| Crystal | Space group | Theory | Result |
|---|---|---|---|
| GaInSSe | P3m1 | DFT (LDA) | orientationally averaged effective hole mass (harmonic average) 0.194 mₑ |
| HfS₄Ti | Pc | DFT-PBE | orientationally averaged effective hole mass (harmonic average) 0.440 mₑ; GH 40.87 GPa; E_VRH 106.5 GPa; ν_VRH 0.303; longitudinal wave velocity of the polycrystalline aggregate 5.262 km s⁻¹ |
| As₂Mg₃ | Pn-3m | rSCAN | orientationally averaged effective hole mass (harmonic average) 0.560 mₑ |
| AsNa₆PS₄Se₄ | P1 | DFT-PBEsol | orientationally averaged effective hole mass (harmonic average) 0.832 mₑ; energy relative to the composition-weighted average of Na₃PS₂Se₂ and Na₃AsS₂Se₂ in their P21 forms 0.182 meV per atom |